First-principles data

- Ba$_{2}$LaLuPd$_{4}$P$_{4}$ (C2/m): HISS density of states within about 0.4 eV of the Fermi level 0.192 states/eV per atom, energy of mixing from BaLaPd2P2 and BaLuPd2P2 in the P-3m1 structure 13.93 meV/atom
- TiPdNiAl (F$\bar{4}$3m): DFT-PBEsol lowest optical phonon at the zone centre (negative if imaginary) 85.65 cm⁻¹
- Cu$_{2}$ZnBr$_{4}$ (P$\bar{4}$2m), at p = 3 GPa: DFT-PBEsol lowest optical phonon at the zone centre (negative if imaginary) 35.07 cm⁻¹
- SrZn$_{2}$O$_{3}$ (Immm), -1.5% (001) biaxial strain: RS-DDH theoretical band gap 3.4 eV
- Mo$_{2}$N (R$\bar{3}$m), at p = 8 GPa: HISS+SOC (remark: without LO-TO splitting) highest zone-center phonon 709 cm-1
- MAX-phase V$_{2}$GaC, -1.5% (0001) biaxial strain: SevenNet-0 (machine-learned potential) energy relative to the unstrained cell 3.788 meV/atom, mean in-plane stress, positive in tension -3.446 GPa
- MgPd2Cd3 (P6/mmm), on the lattice of MgPd2Zn3: DFT-HSE06 (remark: without LO-TO splitting) highest zone-center phonon 355 cm-1
- Cs$_{2}$KInCl$_{6}$ (R$\bar{3}$): DFT-HSE06 theoretical band gap 5.1 eV
- hexagonal close-packed Ru, ε_[11$\bar{2}$0] = +1.5%, uniaxial: DFT-r2SCAN lowest optical phonon at the zone centre (negative if imaginary) 194.6 cm⁻¹
- CaAl$_{2}$B$_{2}$O$_{7}$ (R32), at p = 2 GPa: HISS volume 13 Å³/atom
- ordered Ge$_{0.625}$Si$_{0.375}$ (Pm): DFT-r2SCAN formation energy 0.0 eV/atom
- CaAg$_{2}$SnTe$_{4}$ (I$\bar{4}$2m): DFT-PBEsol hole mass (harmonic mean over directions) 0.242 m_e
- InSb$_{3}$SeTe$_{5}$ (Pm): rVV10 lowest optical phonon at the zone centre (negative if imaginary) 22.78 cm⁻¹
- CaO2 (Cmcm): DFT (LDA) (remark: doubtful: it relaxed to a cell whose proportions differ from the given one's by over 8%) lowest optical phonon at the zone centre (negative if imaginary) -40.55 cm⁻¹
- TiCuB (Cmcm): BEEF-vdW formation energy -0.6 eV/atom
- WCoCuAl (P4mm): DFT-PBEsol density of states within about 0.2 eV of the Fermi level 0.570 states/eV per atom, mean Fermi velocity 3.479 10⁵ m/s, shear modulus (Hill average) 92.28 GPa, Young's modulus (Hill average) 242.5 GPa, Drude plasma energy (mean over directions) 4.156 eV, Drude plasma energy (in the basal plane) 3.934 eV
- Zr$_{2}$PdCu$_{3}$Al$_{2}$ (P3m1): DFT-r2SCAN volume 16 Å³/atom
- Bi$_{2}$O$_{2}$Se (I4/mmm), at p = 10 GPa: GLLB-SC theoretical smallest direct gap 2.357 eV
- YCdNS (R-3m): optB86b-vdW (remark: doubtful: it includes the strain energy of another functional's geometry) formation energy -0.9 eV/atom
- ScIn3AlN5 (R3m), +2% uniaxial strain along [1-100]: DFT-r2SCAN (remark: without LO-TO splitting) highest zone-center phonon 742 cm-1
- FeIr3 (P4/mmm), +2.4% biaxial strain in the (110) plane: DFT (LDA) magnetic moment 0.0 μB/atom
- NbPtSi (P6$_{3}$mc), lattice fixed to that of HfPtSi: HSE12 density of states within about 0.2 eV of the Fermi level 0.696 states/eV per atom
- Pd$_{3}$InSnSe$_{2}$ (R$\bar{3}$m): DFT-HSE06 volume 20 Å³/atom
- Hf2SiGe (Amm2): PET-OMAD-S (machine-learned potential) bulk modulus 135 GPa